Calculated properties

crystal & system & method & remark & interfacial Hf–Ni contact density (Hf in the film, Ni in the electrode) [per nm²] & d_min(Hf_film–Ni_electrode) [Å] & average Hf(film)–Ni(electrode) contact distance [Å] \\
\hline
short-circuited Ni(110)/Pca2_1-Hf0.5Zr0.5O2(001)/Ni(110) heterostructure & 8 cation planes thick, ordered alloy, fcc Ni strained to fit the film, abrupt single-domain model, polarization counted from cubic fluorite, at the interface that the polarization points away from & r²SCAN+rVV10 & not checked against measurements & 5.7 & 2.78 & 3.07 \\